First-principles data

Within transition-state theory on ωB97M-V//r2SCAN+rVV10, the reaction NH2* + OctSH → C8H17S* + NH3 (OctSH = 1-octanethiol) on a-Si3N4 with an areal density of 4.3 per nm² for NH2 and 4.3 per nm² for NH (2.33 nm² cell, gas at 10 Pa) (remark: r2SCAN+rVV10 missed its lab check on sticking probabilities; its edge-sharing tetrahedra may be unusually reactive; one patch of a glass that a learned potential made; the slab has a lower form) is found to have a log10 of the net rate per site in s⁻¹, ignoring competing reactions (150 °C) of -5.6, a log10 of the net rate per site in s⁻¹, ignoring competing reactions (250 °C) of -5.2, a log10 of the net rate per site in s⁻¹, ignoring competing reactions (350 °C) of -4.9 and a log10 of the net rate per site in s⁻¹, ignoring competing reactions (450 °C) of -4.7. Within RPBE ΔSCF on r2SCAN+rVV10 geometries, a C atom (in C6H19N2Si, which has no bond to the surface; bonded to 3 H and N; C-N 1.49 Å; one of 3 alike) of reacted SiMe2(NMe2)2 (turned into C6H19N2Si (with H from the slab, with no bond to the surface)) on TiN(111), with a full layer of O in the places of the next N, and H on one O in three (coverage 1.08 per nm²) (remark: its lab check passed, but had no case like this; an idealized termination; other products may be lower; the hole is probably overscreened in this small cell; a charge-transfer final state, so the main line may lie higher) is found to have a core-level C 1s binding energy (from the Fermi level, calibrated to one measured line) of 287.40 eV. Within r2SCAN+rVV10//rev-vdW-DF2, H atom transfer from adsorbed CH3 to the Si-terminated NiSi2(111) surface, leaving CH2* (remark: not checked against measurements) is found to have a reaction energy (each species adsorbed separately) of 1.08 eV. C on Si's site next to Cl on C's site in 4H-SiC (space group P63mc) (4H polytype, charge +3, Cs symmetry, local vibrational mode: the 2nd highest of 4) was studied in DFT-r2SCAN (remark: may lie within the host's longitudinal optical band), where its isotope shift of the harmonic wavenumber (¹³C in place of ¹²C at the defect's C) equals -15.3 cm-1. an interstitial Sn atom in a-SiOₓ (x = 1.5) (Fermi level at mid-gap) was studied in DD-PBE0 on r2SCAN geometries (remark: not checked against measurements; the glass is a bond-switching model; no lower charge was tried), where its most stable charge state equals 0.00 e. The band of the rock of CH3 bonded to N (mixed with the antisymmetric N-C stretch of CH3 bonded to N; the 3rd highest in wavenumber of 4 such; 2 modes per cell) at the reacting site after the step Hf(NMe2)4 → Hf(NMe2)3* + NMe2* on bare ruthenium (0001) substrate (1.0 nm² cell) was studied in rev-vdW-DF2 (remark: not checked against measurements; the product may have lower forms), where its infrared intensity (per cell, field normal to the surface) equals 0.1 km/mol. Within LAK on r2SCAN geometries, an In atom (neighbours O at 2.07, 2.13, 2.13, 2.14 and 2.20 Å; nearest metal In at 3.21 Å; 2.72 Å from the defect) at an O vacancy holding one H (charge 0; as H on metal; the missing O was bonded to 4 In; nearest metals In at 2.1 Å, In at 2.2 Å, In at 2.6 Å, In at 2.7 Å and Ga at 3.6 Å) in amorphous InGaZnO4 with a low mass density of 5.53 g cm⁻³ (remark: not checked against measurements; a learned potential made the glass; the isotropic part lacks core polarization; this form is never the stable one in HSE06) is found to have an isotropic ¹¹⁵In hyperfine coupling of -17.2 MHz, a principal ¹¹⁵In hyperfine value (smallest in size) of -16.6 MHz, a principal ¹¹⁵In hyperfine value (middle in size) of -17.2 MHz and a principal ¹¹⁵In hyperfine value (largest in size) of -17.8 MHz. Within DFT-r2SCAN, Ag at the Σ5 (310)[001] symmetric tilt grain boundary in fcc Rh (substituting on the most open Rh site, one solute atom per 0.91 nm²) (remark: this method missed its lab check) is found to have a segregation energy from a substitutional site in bulk Rh (negative if bound) of -0.75 eV. Within LAK + Boltzmann transport with a constant mean free path, ZrGe2 (space group Cmcm) (r2SCAN structure, axes c < a < b) (remark: the same calculation in r2SCAN missed its lab check; so anisotropic that a polycrystal's value can lie far from the mean) is found to have an ordinary weak-field Hall coefficient at 295 K (negative if electron-like) (field along a) of -29.9 ×10⁻¹⁰ m³/C, an ordinary weak-field Hall coefficient at 295 K (negative if electron-like) (field along b) of -7.61 ×10⁻¹⁰ m³/C, an ordinary weak-field Hall coefficient at 295 K (negative if electron-like) (field along c) of -31.1 ×10⁻¹⁰ m³/C and an ordinary weak-field Hall coefficient at 295 K (negative if electron-like) (averaged over directions) of -22.9 ×10⁻¹⁰ m³/C. splitting of CH3CCHCCH* into CH3CCHC* + CH* on the mixed nickel/silicon-terminated NiSi(111) surface was studied in r2SCAN+rVV10//rev-vdW-DF2 (remark: the same calculation in rev-vdW-DF2 missed its lab check), where its activation barrier from the adsorbed reactant equals 1.75 eV. L12 Pt3Zn (space group Pm-3m) was studied in RPBE//rev-vdW-DF2 (remark: not checked against measurements), where its harmonic free energy of formation at 200 °C equals -0.313 eV/atom, its harmonic free energy of formation at 300 °C equals -0.312 eV/atom and its harmonic free energy of formation at 400 °C equals -0.311 eV/atom. Within optB88-vdW//r2SCAN+rVV10, the reaction Hacac → acac* + H* (by O-H scission; Hacac = acetylacetone (enol)) on amorphous HfO2 with 6.7 OH per 100 Å² of surface (1.19 nm² cell) (remark: not checked against measurements; one patch of a glass that a learned potential made) is found to have a reaction energy (from the separated reactants to the adsorbed products) of -1.29 eV. the gas-phase reaction Hf(SiH3)(NMe2)3 → Hf(NMe2)3 + SiH3 was studied in a collision-limit estimate on r2SCAN-D4//PBE0-D3(BJ) (remark: not checked against measurements), where its log10 of an upper bound on the high-pressure rate constant in s⁻¹ (200 °C) equals -12.5, its log10 of an upper bound on the high-pressure rate constant in s⁻¹ (300 °C) equals -7.1 and its log10 of an upper bound on the high-pressure rate constant in s⁻¹ (400 °C) equals -3.3. Within DFT-r2SCAN, O segregant at the N-terminated Ir(111)/WC-type TaN(0001) coincidence interface (one solute atom per 1.02 nm², matched at 16:13 surface cells, rotated by 13.9°, TaN strained by 2.7% and 2.7%) (remark: not checked against measurements; an idealized interface, with no sites tried inside the TaN; the fracture surfaces are metastable; the host has moments that may be an artifact) is found to have a free-surface segregation energy from a substitutional site in bulk Ir (negative if bound) (solute on the Ir fracture surface) of -4.02 eV. Within PBE0-D3(BJ), the gas-phase reaction NiI2 + NH3 → NiI(NH2) + HI (remark: not checked against measurements; the saddle lies below the separated products; the barrier from the reactants' complex may be much higher) is found to have an activation enthalpy at 298 K (one step, from separated reactants) of 84.6 kJ/mol and an activation entropy at 298 K and 1 bar (one step, from separated reactants) of -110 J/(mol K). Within DFT-HSE06, O-deficient site (V_O) with added F close to the a-SiO2/a-InGaZnO4 interface (0.7 Å into the amorphous InGaZnO4 from interface 2) (remark: one site in one model; a lower structure may be missing; not checked against measurements) is found to have a passivation reaction energy (negative if exothermic) exchanging atoms with F2 molecules (Fermi level at mid-gap of amorphous InGaZnO4) of -2.93 eV and a passivation reaction energy (negative if exothermic) from HF, releasing 1/2 H2 (Fermi level at mid-gap of amorphous InGaZnO4) of -0.03 eV.